Calculated properties

Crystal  Theory  Shortest bond from adsorbate Ru to surface Ru [Å]  Shortest bond from adsorbate O to surface Ru [Å]  Ru-O bond length within the adsorbate [Å]
RuO<sub>3</sub>/Ru(0001) adsorption system  rev-vdW-DF2  2.58  2.01  1.81